{"compound": "HfNbCN", "space_group": "P3m1, no. 156", "method": "PET-OMat-S (machine-learned potential)", "lowest ω_opt(Γ) (< 0 if imaginary) [cm-1]": 143.8}
{"compound": "CaMnTe2", "space_group": "C2/m, no. 12", "system": "-2.25% uniaxial strain along [010]", "method": "SevenNet-l3i5 (machine-learned potential)", "volume per atom [Å3/atom]": 28.7}
{"compound": "NiAs-type BiNi", "method": "MACE-MPA-0 (machine-learned potential)", "volume per atom [Å3/atom]": 19.9}
{"compound": "ordered In0.5Al1.5O3", "space_group": "R3, no. 146", "method": "DFT-r2SCAN", "theoretical band gap Eg [eV]": 4.43}
{"compound": "InB5N4As2", "space_group": "Cm, no. 8", "system": "on the lattice of InB5N4P2", "method": "rev-vdW-DF2", "avg. NN distance rNN [Å]": 1.669, "mean As-site bond distance (CN = 3) [Å]": 2.090}
{"compound": "WMoSSe3", "space_group": "P3m1, no. 156", "method": "GFN1-xTB (tight binding)", "volume per atom [Å3/atom]": 18.8}
{"compound": "BaH2 (barium hydride)", "space_group": "Fm-3m, no. 225", "method": "DFT-PBEsol", "remark": "doubtful", "theoretical band gap Eg [eV]": 0.91}
{"compound": "PtNi3", "space_group": "P2/m, no. 10", "method": "DFT-PBE", "density of states within about 0.2 eV of the Fermi energy [states/eV per atom]": 1.399, "mean Fermi velocity ⟨vF⟩ [10⁵ m/s]": 2.775, "spin polarisation of the electronic states near the Fermi level [%]": -56.69, "maximum site-projected spin moment [μB]": 0.699}
{"compound": "ordered Ge0.9Sn0.1", "space_group": "Imm2, no. 44", "method": "DFT-PBE", "remark": "doubtful", "density of states within about 0.2 eV of the Fermi energy [states/eV per atom]": 0.044}
{"compound": "Nb2CTi", "space_group": "R-3m, no. 166", "method": "DFT-r2SCAN", "volume per atom [Å3/atom]": 15.1}
{"compound": "Fe2Pt2PdNi", "space_group": "Cm, no. 8", "method": "DFT (LDA)", "volume per atom [Å3/atom]": 12.8}
{"compound": "Ga3Te2S", "space_group": "P-3m1", "method": "SevenNet-l3i5 (machine-learned potential)", "bulk modulus [GPa]": 45}
{"compound": "ordered Hf0.5Ti0.5O2", "space_group": "P-4m2, no. 115", "method": "B3LYP", "theoretical Eg^dir [eV]": 4.095}
{"compound": "Mo2TiS3Se3", "system": "atomically thin sheet", "method": "DFT-HSE06", "remark": "doubtful: this k-mesh is coarse for a metal", "electron work function [eV]": 5.23}
{"compound": "TiTa2Nb3N6", "space_group": "P3m1, no. 156", "system": "+1.6% biaxial strain in the (0001) plane, other dimensions held", "method": "PET-MAD-S 1.6 (machine-learned potential)", "strain energy [meV atom⁻¹]": 10.53, "mean biaxial stress (tension positive) [GPa]": 9.620}
{"compound": "YSc2InN4", "space_group": "I-4m2, no. 119", "method": "PET-OMAD-S (machine-learned potential)", "modulus of rigidity (Hill average) [GPa]": 117.7, "VRH-averaged elastic modulus E [GPa]": 289.9, "elastic constant C11 [GPa]": 325.7, "elastic constant C12 [GPa]": 100.7, "elastic constant C13 [GPa]": 109.2, "elastic constant C33 [GPa]": 330.2}
{"compound": "LiCdH2", "space_group": "P4/mmm, no. 123", "method": "DFT-r2SCAN", "density of states within about 0.2 eV of the Fermi energy [states/eV per atom]": 0.163, "mean Fermi velocity ⟨vF⟩ [10⁵ m/s]": 9.167}
{"compound": "TiTa6", "space_group": "R-3, no. 148", "system": "+2.25% biaxial strain in the (0001) plane", "method": "DFT-PBEsol", "out-of-plane strain ε⊥ for the (0001) orientation [%]": -2.305}
{"compound": "CoNiAl2", "space_group": "P2/m", "system": "-1.5% biaxial strain in the (010) plane", "method": "DFT-PBE", "density of states within about 0.2 eV of the Fermi energy [states/eV per atom]": 0.702, "mean Fermi velocity ⟨vF⟩ [10⁵ m/s]": 3.438, "spin polarisation of the electronic states near the Fermi level [%]": -32.33, "maximum site-projected spin moment [μB]": 0.606, "strain energy [meV atom⁻¹]": 4.398, "mean biaxial stress (tension positive) [GPa]": -3.873}
{"compound": "TiSiO4 (titanium orthosilicate)", "space_group": "C2221, no. 20", "system": "on the lattice of GeSiO4", "method": "DFT-PBE", "electron effective mass [mₑ]": 2.86}
{"compound": "HfNbN2", "space_group": "C2/m, no. 12", "method": "rSCAN", "remark": "doubtful: it includes the strain energy of another functional's geometry", "energy relative to the C2/m ordering [meV atom⁻¹]": 37.60}
{"compound": "Ta4PBr", "space_group": "P4mm", "method": "DFT (LDA)", "remark": "doubtful: it includes the strain energy of another functional's geometry", "enthalpy of formation [eV/atom]": -0.32}
{"compound": "Cu3BrI2", "space_group": "Cc, no. 9", "method": "DFT-PBE", "electron effective mass [mₑ]": 0.15}
{"compound": "TaMo", "space_group": "Cmmm, no. 65", "method": "DFT-r2SCAN", "density of states within about 0.2 eV of the Fermi energy [states/eV per atom]": 0.701, "mean Fermi velocity ⟨vF⟩ [10⁵ m/s]": 6.665}